* Hf0.5Zr0.5O2 with the tetragonal P42/nmc structure, epitaxially strained to the (111) plane of the polar phase at -2% biaxial strain, in its own lowest-energy orientation, single Hf16Zr16O64 SQS: r²SCAN+rVV10 (remark: the tetragonal cell is distorted, and is tetragonal only on average) mean Born effective charge of Hf 5.13 e, mean Born effective charge of Zr 5.24 e, mean Born effective charge of O -2.59 e
* w-aluminum nitride, Al interstitial (Al_i), charge +2, spin 1/2, about C3v symmetry, nucleus: N with 4 Al at 1.88 to 1.90 Å, 2.71 Å from the atom with the most spin, mean of 3 alike: PBEsol on HSE06 geometries (remark: this charge is never the stable one; the sign means little, as η is near 1) quadrupole coupling eQVzz/h of ¹⁴N 0.15 MHz
* first transition state in the aqueous cleavage of the P-O bond of PO(OH)2-OSi(OH)3 (a cluster model of phosphosilicate glass) by HF with H3O⁺, 3 further explicit waters, etchant at 1 mol/L, its parts already together, associative path; at this point: P-F forms and H transfer: ωB97M-V/SMD//B3LYP-D4 P-O Wiberg bond order (bond to the leaving group) 0.79, intrinsic atomic orbital charge on the central P 2.28 e, intrinsic atomic orbital charge on the leaving O -0.95 e, P-F Wiberg bond order (forming bond) 0.28
* electron-induced dipolar dissociation of gaseous SnH(NH2) into SnH⁺ and NH2⁻: ωB97M-V//ωB97X-D3(BJ) (remark: not checked against measurements) thermochemical threshold energy at 0 K 9.77 eV
* C–C scission step star-C4* → CCC* + C* on the Si-terminated (10-12) facet of NbSi2, star-C4: three bare carbon atoms around a fourth: r²SCAN+rVV10//rev-vdW-DF2 (remark: the same calculation in rev-vdW-DF2 missed its lab check; the surface itself rearranges) activation barrier from the adsorbed reactant 0.99 eV
* gaseous AlF2(C2H4), name: (ethylene)difluoroaluminium: ωB97M-V//ωB97X-D3(BJ) (remark: not checked against measurements) adiabatic ionization energy 7.35 eV
* CuAl (C2/m, No. 12), Ti substituting for Cu (TiCu), Cu site, Wyckoff position 4i, nearest neighbor Al at 2.38 Å, β = 125°: DFT (PBEsol) (remark: not checked against measurements) formation energy relative to that of Ti's most stable site (extreme Cu-rich limit, where a native defect costs no energy) 0.75 eV, formation energy relative to that of Ti's most stable site (extreme Al-rich limit, where a native defect costs no energy) 0.39 eV, formation energy relative to that of Ti's most stable site (chemical potentials midway between their two extremes) 0.39 eV
* gas-phase dissociative electron attachment e⁻ + ZnMe2(NMe3) → ZnMe(NMe3) + CH3⁻: ωB97M-V//ωB97X-D3(BJ) (remark: not checked against measurements) thermochemical threshold energy at 0 K 3.16 eV
* amorphous H12Si108 (a-Si:H, 10 at.% H), one CO2 molecule: rev-vdW-DF2 on r²SCAN+rVV10 geometries (remark: not checked against measurements; a learned potential made the glass; for the intact gas, which may also react with the glass; may be too low, as a cell with no path isn't counted) barrier to permeation (highest point of the easiest path through the glass, relative to the free gas, median from one cell) 1.45 eV, barrier to diffusion (highest point of the easiest path through the glass, relative to the lowest site, median from one cell) 1.27 eV
* adlayer of CH3C on the Si termination of C54-structured TiSi2(111), 1.36 nm² surface supercell: rev-vdW-DF2 (remark: not checked against measurements) mean formation energy per adsorbate (0.7 per nm², against CH4(g) and H2(g)) 1.86 eV, mean formation energy per adsorbate (2.9 per nm², against CH4(g) and H2(g)) 1.82 eV, mean formation energy per adsorbate (4.4 per nm², against CH4(g) and H2(g)) 1.79 eV, mean formation energy per adsorbate (8.8 per nm², against CH4(g) and H2(g)) 2.11 eV
* wurtzite Al0.75Sc0.25N with La on 16.7% of the cation sites, (0001) film at -1% biaxial strain, one quasi-random Al28Sc12La8N48 cell, single domain: DFT (PBEsol) (remark: not checked against measurements) elastic constant C11 210 GPa, elastic constant C12 130 GPa, elastic constant C13 116 GPa, elastic constant C33 212 GPa, elastic constant C44 55 GPa
* amorphous multicomponent oxide with In, Ga and Zn cations in a mole ratio of 1:2:1, O atom (neighbours Ga at 1.87 Å (which has 5 O), Zn at 1.97 Å (3 O), Zn at 2.04 Å (4 O), In at 2.40 Å (6 O); 2.4 Å from the defect) at an O vacancy (charge 0; the missing O was bonded to 1 Ga and 3 Zn; nearest metals Zn at 1.5 Å, Zn at 1.6 Å, Zn at 1.6 Å, Ga at 2.7 Å and In at 3.5 Å): r²SCAN with half a core hole (remark: such values missed their lab check; a learned potential made the glass) shift of the onset of the O K-edge absorption (relative to the same atom without the defect) 0.10 eV, shift of the centroid of the O K-edge absorption (relative to the same atom without the defect) -0.44 eV
* the aqueous conversion of [Pb(CH2N5)(H2O)4]⁺ (roughly square pyramidal, singlet, ligand bound by 1 ring N) to [Pb(CH3N5)(OH)(H2O)]⁺ (trigonal pyramidal, singlet, ligand bound by 1 ring N, protonated at ring N), balanced by liquid water; ligand, in any protonation state: 5-aminotetrazolate: ωB97M-V/SMD//B3LYP-D4 with no outer waters (remark: not checked against measurements) standard Gibbs energy change at 25 °C 4.6 kJ/mol
* a-InGaZnO4, O atom (neighbours Zn at 1.88 Å (which has 4 O), Zn at 1.88 Å (3 O), In at 2.05 Å (5 O); 2.49 Å from the defect) at an O vacancy holding one H (charge +1; as H on metal; the missing O was bonded to 1 In, 1 Ga and 1 Zn; nearest metals Ga at 1.7 Å, Zn at 2.1 Å, In at 2.3 Å, Zn at 2.8 Å and Zn at 3.0 Å): r²SCAN ΔSCF (remark: not checked against measurements; a learned potential made the glass; without the cell's charged background, about 0.2 eV higher per unit of positive charge) core-level O 1s binding-energy shift (relative to its element's mean in the defect-free film) -0.21 eV
* P42/nmc tetragonal Hf0.5Zr0.5O2 containing 9.38% cerium on the metal sites, fully relaxed Zr15Hf14Ce3O64 supercell, one special quasi-random structure: DFT-LDA (remark: not checked against measurements) mean optical permittivity 5.69
* the aqueous cleavage of the Si-O bond of Si(OH)3-OSi(OH)3 (a cluster model of SiO2) by water (helped by NH4⁺), 3 further explicit waters, etchant at 1 mol/L, an alternative to the lowest path found, associative path: r²SCAN-D4/SMD//B3LYP-D4 (remark: this method missed its lab check) Gibbs energy barrier at 25 °C (largest rise from the reactants or any minimum reached first) 77.0 kJ/mol
* gaseous GaF3(NHMe2), name: (dimethylamine)trifluorogallium: ωB97X-D3(BJ) Ga-F distance (center to ligand) 1.766 Å, Ga-N distance 2.027 Å, smallest F-Ga-F angle 116 degrees, largest F-Ga-F angle 117 degrees, smallest F-Ga-N angle 101 degrees, largest F-Ga-N angle 102 degrees
* OH-terminated α-cristobalite SiO2(101) bearing 4.9 single Si–OH groups per square nanometer, C atom (in a molecule with no bond to the surface; bonded to 3 H and C; one of 3 alike) of intact adsorbed (2,4-dimethylpentadienyl)(ethylcyclopentadienyl)ruthenium, adsorption density 0.61 nm⁻²: HSE06 ΔSCF on r²SCAN+rVV10 geometries (remark: its lab check passed, but had no case like this) core-level C 1s binding energy (from the vacuum level of the adsorbate-free surface, calibrated to one measured line) 290.24 eV
* isolated ZnO(10-10) slab of 6 cation planes built from the P6_3mc wurtzite phase, 2×1 in-plane supercell, unpassivated: one-shot HSE06 on r²SCAN+rVV10 orbitals and geometries (remark: not checked against measurements) surface energy (mean of both faces) 1.0 J/m², energy relative to the bulk wurtzite (P63mc) phase 176.3 meV per cation
* (21-32) twin boundary in hcp Ti: r2SCAN meta-GGA (remark: not checked against measurements; r2SCAN puts another bulk phase lower; may depend on the cell's size) work of separation to the crystal's plain, relaxed faces 3.43 J/m²
* Mn6 cluster on W(110), unreacted adsorbed state: DFT (PBEsol) (remark: the same calculation in r2SCAN+rVV10 missed its lab check) energy of the heaped or upright form less the flat-lying form 1.18 eV
* sinoite (disilicon dinitride oxide), O-on-N antisite defect (ON), lowest-energy configuration for each charge state: r2SCAN meta-GGA (remark: not checked against measurements) lowest principal value of the elastic dipole (positive if it expands the crystal) (charge +1, Fermi level at the valence band top) -6.7 eV, middle principal value of the elastic dipole (positive if it expands the crystal) (charge +1, Fermi level at the valence band top) -4.9 eV, highest principal value of the elastic dipole (positive if it expands the crystal) (charge +1, Fermi level at the valence band top) -2.0 eV
* rupture of the Ge–H bond in GeH2(GeH3)-H (a cluster representing germanium) on reaction with HF2⁻ in aqueous medium, extra explicit H2O: 3, etchant: 1 mol/L, pathway: direct, no adduct: ωB97M-V/SMD//B3LYP-D4 (remark: this method missed its lab check; ωB97M-V's barriers for Ge and SiGe are far above those from measured etch rates) Gibbs energy barrier at 25 °C (largest rise from the reactants or any minimum reached first) 132.4 kJ/mol, log10 of the Eyring rate per bond in s⁻¹ (25 °C, 1 mol/L of etchant) -10.4, log10 of the second-order Eyring rate constant per bond in L mol⁻¹ s⁻¹ (25 °C, dilute limit) -10.4
* pentatitanium trisilicide (P63/mcm, No. 193), Ag substituting for Ti (AgTi), most stable of the symmetry-inequivalent sites: r2SCAN meta-GGA (remark: not checked against measurements) solution energy (against bulk Ag and bulk Ti) 2.04 eV
* gaseous (SiF3)2O, name: hexafluorodisiloxane: ωB97X-D3(BJ) Si-F bond length 1.569 Å, Si-O bond length 1.604 Å
* 4H-silicon carbide, interstitial H (H_i), 4H phase, defects with charge +1, ignoring phonon scattering by free carriers, mean over crystal directions: PBEsol (partly with r²SCAN force constants) + T-matrix and Boltzmann transport (remark: the same calculation in r2SCAN missed its lab check on dopants that give free carriers; the defect's scattering is probably a little low; rough, as an atom is too loosely held to be harmonic; rough, as it relaxed to another structure than r2SCAN's; that move may be an artifact of one k-point; rough, as its distortion may be an artifact of one k-point) lattice thermal conductivity at 300 K (1e17 defects/cm³) 425 W/(m K), lattice thermal conductivity at 300 K (1e18 defects/cm³) 422 W/(m K), lattice thermal conductivity at 300 K (1e19 defects/cm³) 396 W/(m K), lattice thermal conductivity at 300 K (1e20 defects/cm³) 292 W/(m K), lattice thermal conductivity at 300 K (1e21 defects/cm³) 159 W/(m K)
* SrVO3/t-KNbO3 (P4mm)/SrVO3 (001) junction with VO2-terminated electrodes at zero bias (short circuit), 17 cation planes with KO outermost, SrVO3 (Pm-3m perovskite) strained to the film's in-plane cell, sharp-interface monodomain model: r²SCAN+rVV10 (remark: not checked against measurements) lower principal strain of the electrode to fit the film (positive if tensile) 3.9 %, higher principal strain of the electrode to fit the film (positive if tensile) 3.9 %
* Ca-Hf co-doped wurtzite AlN with 16.7% Ca and 16.7% Hf on the cation sites, (0001) film, 0% biaxial strain, one Al32Ca8Hf8N48 SQS: DFT-LDA (remark: the same calculation in r2SCAN+rVV10 missed its lab check) electromechanical coupling kt² 14.2 %
* the gas-phase insertion NbH3Cp2 + SiH2 → NbH2(SiH3)Cp2: PW6B95-D3(BJ)//ωB97X-D3(BJ) (remark: the same calculation in ωB97M-V missed its lab check on transition metals' reaction enthalpies) reaction enthalpy at 298 K -284.9 kJ/mol
* O-vacancy defect in an a-In-Zn-O film composition of In:Zn = 1:2 (atomic), sample-averaged, Fermi level at the conduction band minimum (n-type limit), ½O2 reference: r2SCAN meta-GGA (remark: a learned potential made the glass; not checked against measurements) formation energy at the most stable site (charge +2) 1.46 eV, formation energy at the most stable site (charge 0) 2.72 eV
* amorphous Al2O3 with 7.2 OH/nm², reaction O-H* + Mo(MeCp)(CO)2(NO) → O-Mo(CO)2(NO)* + MeCpH (Mo(MeCp)(CO)2(NO) = dicarbonyl(methylcyclopentadienyl)(nitrosyl)molybdenum) at a full inhibitor layer of bis(dimethylamino)dimethylsilane (bound by SiMe2(NMe2)2 + H* → SiC4H12N* + C2H7N; 1.8 per nm²), less one molecule per cell,, A = 1.11 nm², P = 10 Pa: transition-state theory on HSE06-D3(BJ)//r²SCAN+rVV10 (remark: not checked against measurements; one patch of a glass that a learned potential made; the slab has a lower form; with estimated vibrations) log10 of the net rate per site in s⁻¹, ignoring competing reactions (150 °C) -7.9, log10 of the net rate per site in s⁻¹, ignoring competing reactions (250 °C) -6.9, log10 of the net rate per site in s⁻¹, ignoring competing reactions (350 °C) -6.2
* Ruddlesden-Popper Sr4Ti3O10, (001) film clamped to the lattice of SrMoO3, space group Aea2, the ideal Ruddlesden-Popper cell's axes a ≤ b, single domain at 0 K and fixed strain: r²SCAN+rVV10 with PBEsol's Born charges and ε∞ (remark: this method missed its lab check; the cell is polar, so this may be a frozen ferroelectric's response; its symmetry isn't settled) mean static permittivity 88.5, static permittivity normal to the film 30.3, static permittivity along a 118, static permittivity along b 118, static permittivity along c 30.3